DFT results

Crystal & Symmetry & System & Theory & Remark & Surface formation energy [J/m^2] \\
\hline
orthorhombic BeSiN2 & Pna21 & (100) surface & r2SCAN & - & 2.62 \\
Ca2AlTaO6 (calcium aluminum tantalum oxide) & No. 148 & (01-15)-oriented surface & r2SCAN & - & 1.49 \\
Ti2Cu2P3 (titanium copper phosphide) & No. 194 & (0001)-oriented surface & r2SCAN & - & 1.02 \\
BN & R3m & (10-11) surface & r2SCAN & may be polar & 3.37 \\